First-principles data

SrRuFeO6 [P312, trigonal] by DFT (r2SCAN) → largest spin moment on one atom 2.493 μB
Ta2VO6 [P42/mnm, tetragonal], -1% (100) biaxial strain by hybrid DFT (HSE06) (remark: not the ground state) → largest spin moment on one atom 2.524 μB
CsScMnI6 [P312, trigonal], +3% (0001) biaxial strain, out-of-plane dimension fixed by DFT (LDA) → largest spin moment on one atom 4.543 μB
Ga2CrTeO8 [Cmmm, orthorhombic], constrained to the In2CrTeO8 lattice by DFT (r2SCAN) → largest spin moment on one atom 2.300 μB
SrMnO3 (strontium manganese trioxide) [R-3c, rhombohedral] by MS-B86bl (remark: not the ground state) → largest spin moment on one atom 2.686 μB; vs experiment: SrMnO3 (cubic, Pm-3m): ordered moment = 2.6 μB (for Mn, 77 K)
CrRuIrGa [R3m], -2% uniaxial strain along [1-100] by hybrid DFT (HSE06) (remark: doubtful: the result may have an error that comes from the set-up or the analysis) → largest spin moment on one atom 2.624 μB
MnFeCu2Te4 [P-42m, tetragonal] by hybrid DFT (HSE06) → largest spin moment on one atom 4.232 μB
LaCrCl2F4 [I4/mmm, tetragonal], +2% (001) biaxial strain, out-of-plane dimension fixed by DFT (PBEsol) → largest spin moment on one atom 2.794 μB, magnetocrystalline anisotropy (positive for an easy axis) 0.005 meV/atom, magnetocrystalline anisotropy per volume (positive for an easy axis) 0.038 MJ/m³, orbital moment of the most magnetic element -0.046 μB, energy relative to the unstrained cell 9.465 meV/atom, mean in-plane stress, positive in tension 3.552 GPa
CaMnF6 [Fm-3m, cubic] by vdW-DF-C09 → largest spin moment on one atom 2.583 μB
GdCdAsO [P4/nmm], -0.8% biaxial strain in the (001) plane by DFT (PBEsol) → largest spin moment on one atom 6.763 μB, energy relative to the unstrained cell 1.353 meV/atom, mean in-plane stress, positive in tension -1.368 GPa
VTe (vanadium monotelluride) [Cmcm, orthorhombic] by DFT (LDA) → largest spin moment on one atom 1.891 μB
Bi3RuSc2O9 [P-3m1, trigonal] by hybrid DFT (HSE06) → largest spin moment on one atom 1.238 μB
Mg7MnO8 [P4/mmm, tetragonal], ε_[110] = -0.5%, uniaxial by DFT (r2SCAN) → largest spin moment on one atom 4.499 μB, median energy of the optical transitions 11.95 eV, energy relative to the unstrained cell 0.279 meV/atom, uniaxial stress, positive in tension -1.582 GPa
EuHgGe [Imm2] by PBE+U → largest spin moment on one atom 6.760 μB
U2RuGa8 [P4/mmm, tetragonal] by mBEEF (remark: not the ground state; doubtful) → largest spin moment on one atom 2.028 μB
VPtS3Se [P3m1, trigonal], ferromagnetic (10-10) sheets with alternating magnetization by HSE06+D3(BJ) → largest spin moment on one atom 1.291 μB
Na2CoF2Cl2 [C2/m], spins up-up-down-down by DFT (r2SCAN) → largest spin moment on one atom 2.514 μB, energy relative to the parallel start -0.208 meV per Co atom
CrTe2 (chromium ditelluride) [C2/m, monoclinic], up-up-down spin configuration by hybrid DFT (HSE06) → largest spin moment on one atom 3.133 μB
MnLi2SiTe4 [I-42m, tetragonal] by r2SCANh → largest spin moment on one atom 4.415 μB
BaCu3O4 [Cmmm], -2.25% uniaxial strain along [100] by OFR2 (remark: doubtful) → largest spin moment on one atom 0.000 μB
Cu2NiO2 [C2/c], spins parallel by DFT (LDA) → largest spin moment on one atom 1.289 μB
BaSrLuFeO6 [F-43m, cubic] by hybrid DFT (HSE06) → largest spin moment on one atom 2.832 μB
Sb4MnSe8 [R-3m, rhombohedral], +0.8% (0001) biaxial strain by hybrid DFT (HSE06) (remark: doubtful: the run may have ended in a false, metastable or unconverged electronic or spin state) → largest spin moment on one atom 4.308 μB
PbMoF6 [P312, trigonal], +3% axial strain along [0001] at fixed cross-section by LAK → largest spin moment on one atom 1.706 μB
Ni2ZrSnO6 [R3, rhombohedral], ferromagnetic configuration by DFT (PBEsol) → largest spin moment on one atom 1.572 μB
CsUAuSe3 [Cmcm, orthorhombic] by DFT (r2SCAN) → largest spin moment on one atom 2.163 μB
CsMnBr3 [P63/mmc], -1% biaxial strain in the (0001) plane by DFT (PBEsol) (remark: not the ground state) → largest spin moment on one atom 4.369 μB, magnetocrystalline anisotropy (positive for an easy axis) -0.028 meV/atom, magnetocrystalline anisotropy per volume (positive for an easy axis) -0.143 MJ/m³, orbital moment of the most magnetic element 0.012 μB, energy relative to the unstrained cell 0.821 meV/atom, mean in-plane stress, positive in tension -0.383 GPa; vs experiment: unstrained CsMnBr3 (CsNiCl3 type, P63/mmc): ordered moment = 3.5 μB (for Mn, 4.5 K)
SrFeBi2O6 [R3, rhombohedral], ε_[0001] = +2%, uniaxial by DFT (PBEsol) → largest spin moment on one atom 3.752 μB, energy relative to the unstrained cell 1.246 meV/atom, uniaxial stress, positive in tension 1.519 GPa
CrRuP [Pnma, orthorhombic] by BLYP → largest spin moment on one atom 2.554 μB
UO2Br [Cmcm, orthorhombic], ε_[100] = +2.4%, uniaxial by B3PW91 → largest spin moment on one atom 1.078 μB
TiTe2 (titanium(IV) telluride) [Pa-3, cubic] by LDA (VWN) (remark: doubtful: the result may owe much to the strain of another method's geometry) → largest spin moment on one atom 0.616 μB
V3Se2Te4 [P-6m2, hexagonal] by vdW-DF2 → largest spin moment on one atom 0.918 μB